TM gives NbPtGe (Pnma) (remark: doubtful: it includes the strain energy of another functional's geometry) a ΔEf of -0.64 eV atom⁻¹.

SCAN predicts that Mg6Se4TeS (Cm, no. 8) (remark: doubtful: it includes the strain energy of another functional's geometry) has a ΔEf of -1.39 eV atom⁻¹.

SevenNet-l3i5 (machine-learned potential) predicts that La4Y4BiSb3 (I4mm, no. 107) has a ΔEf of -0.86 eV atom⁻¹.

DFT-HSE06 predicts that CaMgGa2Al (I-4m2, no. 119) (remark: doubtful: it includes the strain energy of another functional's geometry) has a ΔEf of -0.38 eV atom⁻¹.

DFT-PBEsol gives LuAlH4F2 (I4/mmm) a ΔEf of -1.31 eV atom⁻¹.

DFT (LDA) predicts that MnSnSe4 (C2/m, no. 12) has a ΔEf of -0.34 eV atom⁻¹.

DFT-PBEsol gives Al2B4As3PSb2 (Cm, no. 8) a ΔEf of 0.08 eV atom⁻¹.

PBEsol+D3(BJ) gives SrGaAlS4 (P4/nbm, no. 125) (remark: doubtful: it includes the strain energy of another functional's geometry) a ΔEf of -1.42 eV atom⁻¹.

WC predicts that BaHBrCl (Pm, no. 6) (remark: doubtful: it includes the strain energy of another functional's geometry) has a ΔEf of -1.86 eV atom⁻¹.

DFT-r2SCAN predicts that TiVMoPt (F-43m) has a ΔEf of -0.49 eV atom⁻¹.

OFR2 gives Co6NiCu3 (P3m1, no. 156) (remark: doubtful: it includes the strain energy of another functional's geometry) a ΔEf of 0.07 eV atom⁻¹.

In experiments on ZnO (zincite, P63mc), the formation enthalpy is -348.28 kJ/mol (298 K). DFT-PBEsol gives ZnO (I4cm, no. 108) a ΔEf of -1.38 eV atom⁻¹.

DFT-r2SCAN gives TiCu2 (P6/mmm) a ΔEf of -0.11 eV atom⁻¹.

DFT-PBEsol predicts that Ba2C2Cl (C2/c, no. 15) has a ΔEf of -0.79 eV atom⁻¹.

DFT-r2SCAN gives Pb3CdTe4 (R-3m) a ΔEf of -0.48 eV atom⁻¹.

TM gives CsCuBr3 (I4/mmm, no. 139) (remark: doubtful: it includes the strain energy of another functional's geometry) a ΔEf of -1.13 eV atom⁻¹.

BLYP gives LaLu2NbO7 (Cmcm, no. 63) (remark: doubtful: it includes the strain energy of another functional's geometry) a ΔEf of -3.58 eV atom⁻¹.

DFT-PBEsol predicts that CdAl4AsP3S (Pm, no. 6) has a ΔEf of -0.56 eV atom⁻¹.

DFT-r2SCAN gives MgSc2Pt2 (P4/mbm) a ΔEf of -1.09 eV atom⁻¹.

SevenNet-l3i5 (machine-learned potential) gives Y2FeCo3 (P63/mmc, no. 194) a ΔEf of -0.21 eV atom⁻¹.

DFT-PBEsol gives half-Heusler HfPtPb a ΔEf of -0.67 eV atom⁻¹.

DFT-HSE06 predicts that SrRuNiSi2 (I-4m2, no. 119) (remark: doubtful: it includes the strain energy of another functional's geometry) has a ΔEf of -0.67 eV atom⁻¹.

vdW-DF2 predicts that Y3ScIr4 (P4/mmm, no. 123) (remark: doubtful: it includes the strain energy of another functional's geometry) has a ΔEf of -1.00 eV atom⁻¹.

GAM gives an ultrathin sheet of Hf2VSnSe8 (P2/m, no. 10) (1 layer) (remark: not the ground state; doubtful: it includes the strain energy of another functional's geometry) a ΔEf of -0.46 eV atom⁻¹.